{"compound": "MoMn2Al8", "space_group": "C2/m", "method": "DFT (PBE)", "maximum local spin moment [Bohr magnetons]": 1.540}
{"compound": "GaAlNAs", "space_group": "Cm", "system": "Cm order with 58% unlike pairs", "method": "DFT (PBEsol)", "density of electronic states g(E) within roughly 0.4 eV on either side of the Fermi level [states/eV per atom]": 0.055, "energy relative to the ordered Pm structure [meV atom⁻¹]": -0.892}
{"compound": "TaNb2C3", "space_group": "Immm", "system": "+2% biaxial strain in the (001) plane, other dimensions held", "method": "r2SCAN meta-GGA", "density of electronic states g(E) within roughly 0.2 eV on either side of the Fermi level [states/eV per atom]": 0.340, "energy relative to the unstrained structure [meV atom⁻¹]": 20.62, "average in-plane stress (tensile positive) [GPa]": 14.10}
{"compound": "AgAlSSe", "space_group": "R3m", "system": "-1.5% biaxial strain in the (0001) plane", "method": "revPBE+D3(BJ)", "lowest Γ-point phonon frequency excluding acoustic modes (imaginary reported as negative) [cm⁻¹]": 21.63}
{"compound": "ZrP", "space_group": "Fm-3m", "method": "optB88-vdW", "density of electronic states g(E) within roughly 0.2 eV on either side of the Fermi level [states/eV per atom]": 0.470, "mean carrier speed at the Fermi energy [10⁵ m/s]": 7.798}
{"compound": "löllingite-type RuAs2", "method": "DFT (PBE)", "remark": "without LO-TO splitting", "top zone-centre optical mode [cm⁻¹]": 291}
{"compound": "hexagonal-diamond Ge", "method": "DFT (PBEsol)", "lowest Γ-point phonon frequency excluding acoustic modes (imaginary reported as negative) [cm⁻¹]": 45.26}
{"compound": "Na2ScBiSb", "space_group": "P4/nmm", "method": "PET-OMat-S (machine-learned potential)", "V/N [A^3/atom]": 31.5}